Computed values

We ran DFT (r2SCAN) on an O atom (bonded to 2 In and 1 Ga; 3.95 Å from the defect) at interstitial H (charge -1; as H on metal; nearest metals Zn at 1.8 Å, In at 1.9 Å, Ga at 2.9 Å, Zn at 3.1 Å and In at 3.1 Å) in In-Ga-Zn oxide (amorphous, 3:2:1 metal atomic ratio) (remark: not checked against measurements; a learned potential made the glass; usually not the lowest form at this charge; without the cell's charged background, about 0.2 eV higher per unit of positive charge; with the core hole its sign may differ) and found that its initial-state O 1s binding-energy shift (relative to its element's mean in the defect-free film) is -0.14 eV and its initial-state O 1s binding-energy shift (relative to the same atom without the defect) is -0.07 eV.

When an O atom (bonded to 2 In and 2 Ga; 3.97 Å from the defect) at an O vacancy holding one H (charge -1; as H on metal; the missing O was bonded to 3 In and 1 Zn; nearest metals Zn at 1.6 Å, In at 1.9 Å, In at 2.4 Å, In at 2.4 Å and Ga at 3.5 Å) in amorphous InGaZnO4 is calculated with DFT (r2SCAN) (remark: not checked against measurements; a learned potential made the glass; metals trap two of the electrons, and in HSE06 such forms are almost never as stable as charge +1; without the cell's charged background, about 0.2 eV higher per unit of positive charge; with the core hole its sign may differ), the initial-state O 1s binding-energy shift (relative to its element's mean in the defect-free film) is 0.32 eV and the initial-state O 1s binding-energy shift (relative to the same atom without the defect) is -0.28 eV.